When Ge4Sn [C2/m] is calculated with PET-OMat-S (machine-learned potential), the mean lattice thermal conductivity at 300 K is 18.10 W/(m K) and the mean lattice thermal conductivity at 300 K with a single isotope of each element is 19.32 W/(m K).

When InAl2BN4 [P-42m] (at 7.5 GPa) is calculated with PET-OMAD-S+D3(BJ) (machine-learned potential), the mean lattice thermal conductivity at 300 K is 65.69 W/(m K), the lattice thermal conductivity across the c axis at 300 K is 68.55 W/(m K), the lattice thermal conductivity along the c axis at 300 K is 59.98 W/(m K) and the mean lattice thermal conductivity at 300 K with a single isotope of each element is 66.44 W/(m K).

When ordered Al$_{0.5}$Ga$_{0.5}$P [#115] (superlattice with a 3 + 3 repeat) is calculated with PBEsol, the mean lattice thermal conductivity at 300 K is 39.52 W/(m K), the lattice thermal conductivity across the c axis at 300 K is 44.91 W/(m K), the lattice thermal conductivity along the c axis at 300 K is 28.73 W/(m K) and the mean lattice thermal conductivity at 300 K with a single isotope of each element is 40.68 W/(m K).

When ordered Mg$_{0.75}$Zn$_{0.25}$O [#12] (-1.5% (100) biaxial strain) is calculated with r2SCAN, the mean lattice thermal conductivity at 300 K is 18.92 W/(m K) and the mean lattice thermal conductivity at 300 K with a single isotope of each element is 19.91 W/(m K).